First-principles data

Compound; Space group; System; Method; Remark; Result
ordered InAs0.25P0.75; P-43m; Te_P center, ordered alloy, elemental reference states for all atomic chemical potentials; DFT-HSE06; not checked against measurements; "formation energy with Fermi level in mid gap -0.21 eV; most stable charge with Fermi level in mid gap 1 e; formation energy with Fermi level at valence band top (charge +1) -0.79 eV"
product complex (PC) for the ligand exchange TiHI3(g) + AlH3(g) → TiH2I2(g) + AlH2I(g); -; S = 0; ωB97X-D3(BJ); -; "Al-I distance (bond that the reaction forms) 2.56 Å; Al-I Mayer bond order (bond that the reaction forms) 0.78"
GaN(10-10) whose top Ga and N atoms carry one NH2 and one H respectively, after Cl has displaced 6.1 NH2 per nm²; -; surface unit cell of 0.99 nm²; r2SCAN+rVV10; -; "mean Bader charge before the modification (surface Ga bonded to 1 Cl of the added atoms) 1.69 e; mean Bader charge after the modification (surface Ga bonded to 1 Cl of the added atoms) 1.67 e; mean length of the intact back bonds to N before the modification (surface Ga bonded to 1 Cl of the added atoms) 1.954 Å; mean length of the intact back bonds to N after the modification (surface Ga bonded to 1 Cl of the added atoms) 1.945 Å"
hydrogen-terminated (100) surface of Si0.5Ge0.5 (2×1 reconstruction, one H per dimer atom); -; "reaction Si-H* + Si2Cl6 → Si-Si(SiCl3)Cl2* + HCl (ligand exchange on a hydrogen-ended surface; SiCl3 = trichlorosilyl), surface cell area 1.22 nm²"; transition-state theory on HSE06-D3(BJ)//r2SCAN+rVV10; "not checked against measurements; one random arrangement of the alloy"; "log10 of the rate of crossing the barrier in s⁻¹ (from the gas at 1 Torr, per free site, 100 °C) -14.4; log10 of the rate of crossing the barrier in s⁻¹ (from the gas at 1 Torr, per free site, 200 °C) -11.2; log10 of the rate of crossing the barrier in s⁻¹ (from the gas at 1 Torr, per free site, 300 °C) -9.0; log10 of the rate of crossing the barrier in s⁻¹ (from the gas at 1 Torr, per free site, 400 °C) -7.5; log10 of the rate constant of crossing the barrier in s⁻¹ (from the adsorbed state, 100 °C) -10.9; log10 of the rate constant of crossing the barrier in s⁻¹ (from the adsorbed state, 200 °C) -5.8"
the product complex of the gas-phase abstraction Ni(tmeda)Cl2 + Cl → Ni(CH3N(CH3)CH2CHN(CH3)CH3)Cl2 + HCl; -; "doublet; tmeda: tetramethylethylenediamine"; ωB97X-D3(BJ); spin-contaminated; "entropy at 298 K and 1 bar relative to the separated reactants -93.2 J/(mol K); total Hirshfeld charge on the first reactant's atoms 0.18 e; net spin population on the first reactant's atoms 1.00"
wurtzite AlN; P63mc; Pd_Al center, charge -2, spin 1/2, about Cs symmetry, nucleus: Al with 4 N at 1.82 to 1.92 Å, 3.09 Å from the atom with the most spin; DD-PBE0 on HSE06 geometries; the isotropic part lacks core polarization; "isotropic ²⁷Al hyperfine coupling a -5.17 MHz; axial ²⁷Al hyperfine coupling b (A∥ = a + 2b) 0.52 MHz"
CH3CH2CH2CH2–TiSi2(131) adsorption system (Strukturbericht C54 substrate, Si/Ti termination, Miller indices in the a < b < c setting); -; -; optB88-vdW//rev-vdW-DF2; the same calculation in rev-vdW-DF2 missed its lab check; formation energy (against CH4(g) and H2(g)) 1.60 eV
sinoite (Si2N2O); -; Cu_Si center, total spin moment of 4 μB in the +1 charge state and 3 μB in the 0 charge state; DFT-r2SCAN; one charge would lose its carrier to a band; "mass-weighted displacement ΔQ between the charge states (+1/0) 1.12 amu^½ Å; largest displacement of an atom between the charge states (+1/0) 0.10 Å"
aniline adsorbed on bare tetragonal SrTiO3(001), SrO-ended; -; undissociated, 0.83 molecules/nm²; HSE06-D3//r2SCAN+rVV10; the real surface's reconstruction is left out; adsorption energy (negative if bound) -1.18 eV
o-HfO2; Pca21; La_Hf–F_O center, charge -1, spin 1/2, on the O site with 3 Hf at a mean 2.10 Å, about C1 symmetry, nucleus: Hf with 6 O at 2.07 to 2.40 Å and 1 F at 2.15 Å, with the most spin; DD-PBE0 on HSE06 geometries; "hardly checked against measurements for such a metal; this charge is never the stable one; the electron may be partly the host's own; the orbital term is left out, and may be large; the isotropic part lacks core polarization"; "isotropic ¹⁷⁷Hf hyperfine coupling a 8.76 MHz; axial ¹⁷⁷Hf hyperfine coupling b (A∥ = a + 2b) 7.77 MHz"
α-Al2O3; R-3c; Si_Al–C_O center, charge +1, spin 1, about C1 symmetry, nucleus: O with 4 Al at 1.85 to 1.99 Å, 2.66 Å from the atom with the most spin; DD-PBE0 on HSE06 geometries; -; "isotropic ¹⁷O hyperfine coupling a -9.27 MHz; axial ¹⁷O hyperfine coupling b (A∥ = a + 2b) -4.00 MHz; quadrupole coupling eQVzz/h of ¹⁷O 2.28 MHz; net spin on the atom (in its Voronoi cell) 0.045 electrons"
h-BN; P63/mmc; B_N–B_N center, using measured cell parameters, net charge 0; DFT-r2SCAN; -; "Bader charge of B (one atom 0.9 Å from the defect's centre, the lower in value of 2 sorts there) -0.02 e; Bader charge of B (one atom 0.9 Å from the defect's centre, the higher in value of 2 sorts there) 0.06 e; Bader charge of B (one atom 1.3 Å from the defect's centre) -0.04 e; Bader charge of B (one atom 2.0 Å from the defect's centre, the lower in value of 2 sorts there) 1.67 e; Bader charge of B (one atom 2.0 Å from the defect's centre, the higher in value of 2 sorts there) 1.76 e; Bader charge of N (one atom 2.4 Å from the defect's centre) -2.23 e"
atomic Si on the N-terminated ε-TaN(10-11) surface; -; 1.2 silicon atoms per square nanometre, energetically most favourable site; r2SCAN+rVV10 on rescaled rev-vdW-DF2 geometries; the same calculation in rev-vdW-DF2 missed its lab check on pure metals; adsorption energy (Si taken from solid Si, negative if exothermic) -0.34 eV
amorphous Si3N4 surface terminated with 4.3 NH2 and 4.3 NH per nm²; -; etch step (*N)3Si(OH) + H2O(g) → (*N)2Si(OH)2 + *NH (H2O breaking the Si-N back bond), at the silicon atom that originally has one 1.65 Å Si-O bond and 1.74, 1.75 and 1.77 Å Si-N bonds, losing the 1.77 Å bond, 1.16 nm² per cell; r2SCAN+rVV10; "one patch of a glass that a learned potential made; one site of one small amorphous model; the surface is metastable, as it has a lower form"; "Si-O distance at the transition state (a bond that the reaction forms) 1.97 Å; N-H distance at the transition state (a bond that the reaction forms) 1.16 Å; O-H distance at the transition state (a bond that the reaction breaks) 1.40 Å; Si-N distance at the transition state (a bond that the reaction breaks) 1.97 Å; lower bound on the transition state's imaginary frequency 468 cm-1"
bixbyite In2O3; -; Mg_In–Al_In center, charge 0, spin 1/2, on the In site with 6 O at a mean 2.18 Å and the In site with 6 O at a mean 2.19 Å, about C1 symmetry, nucleus: In with 6 O at 2.10 to 2.28 Å, 4.67 Å from the atom with the most spin; DD-PBE0 on HSE06 geometries; "a lower, rearranged state exists; the isotropic part lacks core polarization"; "isotropic ¹¹⁵In hyperfine coupling a -51.9 MHz; axial ¹¹⁵In hyperfine coupling b (A∥ = a + 2b) 3.40 MHz"
elementary step HfNBr3* + H* → HfNBr2* + HBr* on Hf/N-terminated HfN(100); -; -; rev-vdW-DF2; "this method missed its lab check; freeing the products takes more than this barrier; a much lower path may exist; the path's real top is probably higher; only an estimate, as no saddle converged; a reactant or product has no intact minimum"; activation barrier from the separately adsorbed reactants 2.67 eV
a-InGaZnO (In:Ga:Zn = 2:3:1); -; "O atom (bonded to 1 In and 2 Ga; 3.31 Å from the defect) at interstitial H (charge +1; as a hydroxyl; nearest metals Ga at 2.5 Å, In at 2.6 Å, Zn at 2.7 Å, In at 2.8 Å and Ga at 2.8 Å)"; DFT-r2SCAN; "such values missed their lab check; a learned potential made the glass; the sign means little, as η is near 1"; "quadrupole coupling C_Q of ¹⁷O -5.36 MHz; field-gradient asymmetry η 0.91"
otherwise H-passivated Si(001)-(2×1) surface; -; band of the rock of GeH3 bonded to Ge (2 modes per cell) at the reacting site after the step Ge2H6(g) → Ge2H5* + H* (at the two atoms of one dimer (bare Si and bare Si)), 2.4 nm² supercell; DFT-PBEsol; "not checked against measurements; the product may have lower forms"; infrared intensity (per cell, field normal to the surface) 7.3 km/mol
cubic Y2O3; Ia-3; Si_Y–F_O center, charge -2, C1 symmetry, local vibrational mode: the 2nd highest of 2 found about its light atoms, mainly a stretch of O-Si; RPBE at r2SCAN's lattice; "its lab check passed, but had no case like this; the structure may be metastable in r2SCAN; may lie within the host's longitudinal optical band"; harmonic wavenumber 617 cm-1
WS2; P63/mmc; 2H polytype, in tension along [10-10], other stresses relaxed; r2SCAN+rVV10; -; "transverse strain (along [-12-10], at 1% tensile strain) -0.2 %; transverse strain (along [-12-10], at 2.5% tensile strain) -0.5 %; transverse strain (along [-12-10], at 5% tensile strain) -1.0 %; transverse strain (along [-12-10], at 7.5% tensile strain) -1.5 %; transverse strain (along [-12-10], at 10% tensile strain) -1.9 %; transverse strain (along [-12-10], at 12.5% tensile strain) -2.4 %"
Si dangling bond (Si_2O≡Si•) near the interface of the HfO2/SiO2 stack with Si(001) (model 2); -; 0.5 Å into the Si from interface 1, the upper (001) face of Si against SiO2, total charge 0, reaction: Si• + NH3 → Si-NH2 + H; RPBE; "one path at one site in one model; the bonds that change differ from those named; the released atom ends up bonded, not free; not checked against measurements"; "energy of the transition state relative to the neutral dangling bond alone and NH3 in the gas 0.24 eV; energy of the final state relative to the neutral dangling bond alone and NH3 in the gas -0.94 eV"
CHCN* dissociation to CH* + CN* on NiAl(100)-Al; -; -; harmonic transition-state theory on optB88-vdW//rev-vdW-DF2; the same calculation in rev-vdW-DF2 missed its lab check on barriers; "log10 of the forward rate constant in s⁻¹ (200 °C) -4.5; log10 of the forward rate constant in s⁻¹ (300 °C) -1.4; log10 of the forward rate constant in s⁻¹ (400 °C) 0.8; log10 of the backward rate constant in s⁻¹ (300 °C, per site at unit coverages) -1.0"
HfC; Fm-3m; B migration by the interstitial mechanism; r2SCAN+rVV10 on rescaled r2SCAN geometries; not checked against measurements; "migration barrier for diffusion in three dimensions (without zero-point energy) 0.66 eV; migration barrier for diffusion in three dimensions (with zero-point energy from r2SCAN) 0.66 eV"
Mo(N(CH3)2)4(ads) → Mo(CH3NCH2)(N(CH3)2)3(ads) + H(ads) on the Mo(110) surface precovered with 9.1 CO per nm²; -; 1.75 nm² surface supercell; optB88-vdW//rev-vdW-DF2; "the same calculation in rev-vdW-DF2 missed its lab check on clean surfaces' barriers; any barrier to entering the layer is left out"; energy of the transition state relative to the gas-phase reactant -2.65 eV